{"compound": "amorphous oxide of In and Ga in the atomic ratio 2:1", "system": "H atom (of a hydroxyl; nearest O at 1.006 and 1.57 Å; its O has In at 2.09 Å (which has 7 O), In at 2.19 Å (6 O), In at 2.36 Å (6 O)) at interstitial H (charge +1; as a hydroxyl; nearest metals In at 2.3 Å, In at 2.5 Å, In at 2.8 Å, In at 2.8 Å and In at 2.8 Å)", "method": "LAK on r²SCAN geometries", "remark": "such values missed their lab check, which had only other elements; a learned potential made the glass", "²H quadrupole coupling constant C_Q [MHz]": 0.170, "electric field gradient asymmetry parameter": 0.06}
{"compound": "amorphous indium gallium zinc oxide with an atomic ratio of In:Ga:Zn = 1:3:6", "system": "H atom (of a hydroxyl; nearest O at 0.997 and 1.61 Å; its O has Zn at 1.98 Å (which has 4 O), Zn at 2.05 Å (4 O), Zn at 2.08 Å (4 O)) at interstitial H (charge +1; as a hydroxyl; nearest metals Zn at 2.4 Å, Zn at 2.4 Å, Zn at 2.5 Å, Ga at 2.6 Å and Zn at 2.6 Å)", "method": "LAK on r²SCAN geometries", "remark": "such values missed their lab check, which had only other elements; a learned potential made the glass", "²H quadrupole coupling constant C_Q [MHz]": 0.190, "electric field gradient asymmetry parameter": 0.02}
{"compound": "amorphous oxide of In and Zn in the atomic ratio 1:3", "system": "H atom (neighbours Zn at 1.55 Å (which has 3 O), Zn at 1.74 Å (3 O); nearest O at 2.37 and 2.41 Å) at an O vacancy with one H 3.5 Å away (charge -1; as H on metal; the missing O was bonded to 1 In and 3 Zn; the metals nearest to the vacant site are Zn at 1.5 Å, Zn at 2.0 Å, Zn at 2.1 Å, In at 2.1 Å and In at 3.5 Å)", "method": "LAK on r²SCAN geometries", "remark": "such values missed their lab check, which had only other elements; a learned potential made the glass; it may ionize in a larger cell; metals trap two of the electrons, and in HSE06 such forms are almost never as stable as charge +1", "²H quadrupole coupling constant C_Q [MHz]": 0.068, "electric field gradient asymmetry parameter": 0.47}
{"compound": "amorphous oxide of Ga and Zn in the atomic ratio 5:1", "system": "H atom (of a hydroxyl; nearest O at 0.973 and 2.10 Å; its O has Ga at 1.90 Å (which has 4 O), Ga at 1.91 Å (4 O)) at an O vacancy holding two H (charge +2; as one H on metal and a hydroxyl; the missing O was bonded to 2 Ga and 1 Zn; nearest metals Ga at 1.8 Å, Ga at 2.1 Å, Zn at 2.5 Å, Ga at 2.9 Å and Ga at 3.1 Å)", "method": "HSE06 on r²SCAN geometries", "remark": "such values missed their lab check, which had only other elements; a learned potential made the glass", "²H quadrupole coupling constant C_Q [MHz]": 0.274, "electric field gradient asymmetry parameter": 0.09}